Within HISS, amorphous indium gallium oxide (In:Ga = 1:1) with self-trapped holes forming a peroxide defect of charge +2 (on atoms within a few Å of an O site at the top of the valence band, originally bonded to Ga at 1.85 Å, In at 2.06 Å, In at 2.16 Å) (remark: a learned potential made the glass; not checked against measurements, and a related check on crystals missed; a single hole may be bound too weakly; one site in one model) is found to have an effective correlation energy U of -0.71 eV.
Within DFT-r2SCAN, a solute O atom at the [1-10] symmetric tilt CSL boundary Σ27(115) in fcc Cu (one solute atom per 1.00 nm²) (remark: not checked against measurements) is found to have a free-surface segregation energy from an interstitial site in bulk Cu (negative if bound), solute left where the cleavage finds it of -2.02 eV.
Within rev-vdW-DF2, substitutional Sn at the Mo site 4.1 Å below the Si-terminated Mo3Si(110) surface is found to have a signed vertical distance of Sn above the clean slab's top atoms of -4.04 Å, a Δr(Sn) relative to the lattice site of 0.07 Å, a nearest-neighbor Sn–Mo distance of 2.55 Å, a nearest-neighbor Sn–Si distance of 2.80 Å, a Bader net atomic charge Q(Sn) of 0.12 e and a largest host-lattice atomic displacement u_max of 0.15 Å.
a polar o-phase (Pca21) Hf0.5Zr0.5O2 (111) layer between two grounded Cr (111) contacts (6 cation planes thick, ordered alloy, bcc Cr strained to fit the film, abrupt single-domain model, polarization counted from cubic fluorite) was studied in LDA on r2SCAN+rVV10 geometries (remark: the same calculation in r2SCAN+rVV10 missed its lab check; the electrode is strained by up to 6.0%; sensitive to spin; includes any change in the interface's bonding), where its ΔΦ_B for electrons (P away from electrode − P toward electrode) equals -0.35 eV.
interstitial Cl in amorphous In-Ga-Zn oxide (In:Ga:Zn = 3:1:1) (at a site where it rests at charge -1 as a chloride ion, with Cl bonded to In at 2.60 Å, In at 2.76 Å, In at 2.80 Å, In at 2.91 Å, Fermi level at the conduction band minimum, against ½Cl2) was studied in DFT-r2SCAN (remark: a learned potential made the glass; not checked against measurements; one site in one model), where its energy of formation for charge state -1 equals -0.58 eV.
the gas-phase dissociative electron attachment e⁻ + SnMe3(OH) → SnMe2(OH)⁻ + CH3 was studied in ωB97M-V//ωB97X-D3(BJ) (remark: not checked against measurements), where its thermochemical threshold at 0 K equals 1.06 eV.
the bond-breaking step NH3* → NH2* + H* on chlorine-precovered molybdenum (110), 5.3 Cl nm⁻² (1.12 nm² cell) was studied in optB88-vdW//rev-vdW-DF2 (remark: not checked against measurements), where its energy change of the surface reaction, each species adsorbed on its own equals -0.52 eV.
Within harmonic transition-state theory on RPBE//rev-vdW-DF2, Al(CH3CH(CH2)CH3)2(acac)* → Al(CH3CH(CH2)CH3)(acac)* + CH3CH(CH2)CH3* on the Al/Sc-terminated Al3Sc(111) surface (acac: acetylacetonate) (remark: the reactant is unbound in this method, so this means little) is found to have a log10 of the forward rate constant in s⁻¹ at 200 °C of 0.1, a log10 of the forward rate constant in s⁻¹ at 300 °C of 2.4 and a log10 of the forward rate constant in s⁻¹ at 400 °C of 4.0.